Computed values

We ran r2SCAN on Al₂CoMn (No. 139) and found that its mass density is 5.57 g cm⁻³, its decomposition energy ΔE_d (compound minus competing phases) is 80 meV per atom, its cohesive energy is 4.13 eV per atom and its D(E_F) is 0.40 per eV per atom.
We ran r2SCAN on AuAg₂Ge₂Si₃P₆ (No. 121) and found that its shear modulus is 46 GPa and its Young modulus is 116 GPa.
We ran r2SCAN+U on V₄Nb₂O₉ (No. 2) and found that its calculated energy band gap is 0.39 eV.
When Ga₂Nb₃Ti₃ (No. 155) (spin-orbit: if heavy) is calculated with isotropic Eliashberg theory in r2SCAN, the superconducting critical temperature T_c (isotropic Migdal–Eliashberg, r2SCAN, with any spin–orbit coupling correction) is 21.1 K.